Calculated properties

PBE+D3 gives CeLaTe6 (Amm2) a magnetic moment of 0.08 μB/atom.

r2SCAN+rVV10 predicts that MnZnCl4 (C2/m) has a magnetic moment of 0.83 μB/atom.

GGA-PBE predicts that the CoNiAl2 (100) surface (I4/mmm) (d_slab = 4.1 Å) has a magnetic moment of 0.00 μB/atom.

In experiments on PtNi (disordered, Fm-3m), the saturation moment per atom is 0.25 μB (disordered, vibrating sample magnetometer). LDA gives PtNi (C2/m) a magnetic moment of 0.50 μB/atom.

GGA-PBE predicts that the Co2Cu (001) surface (C2/m) (d_slab = 11.3 Å) has a magnetic moment of 1.13 μB/atom.

AM05 gives the CoFe (010) surface (P2_1/m) (d_slab = 5.9 Å) a magnetic moment of 2.25 μB/atom.

LDA gives the (001) face of vanadium dioxide(R) (d_slab = 7.1 Å) a magnetic moment of 0.16 μB/atom.

r2SCAN+rVV10 gives the TiWNi2 (110) surface (P4/mmm) (d_slab = 5.6 Å) a magnetic moment of 0.20 μB/atom.

LDA gives the fcc nickel (111) surface (d_slab = 10.2 Å) a magnetic moment of 0.64 μB/atom.

GGA-PBE predicts that a (110)-cut slab of NiFe (thickness ≈ 9 Å, indexed as {100} in the underlying cubic cell, Ru substituted for the outermost Fe) has a magnetic moment of 1.45 μB/atom.

r²SCAN gives a sheet of BiVP2Br2 (Pm) (1 layer) a magnetic moment of 0.05 μB/atom.

LDA (VWN) predicts that NbMnP (Pnma) has a magnetic moment of 0.28 μB/atom.